Calculated properties

Calculations on GaInLa4Rh4 in C2/m with SOGGA yield an electronic DOS in a window of about ±0.4 eV centered on the Fermi energy of 0.743 states/eV per atom.
Calculations on Fe3Ni5 in Cmmm with r2SCAN+rVV10 yield an electronic DOS in a window of about ±0.4 eV centered on the Fermi energy of 0.633 states/eV per atom, a spin polarization near the Fermi level of -57.36 % and a largest single-site spin moment (m_max) of 3.107 Bohr magnetons.